At the r²SCAN level, tetragonal Hf2Ni2GaSb (I-42d, No. 122) shows a volume of 17.7 Å³/atom.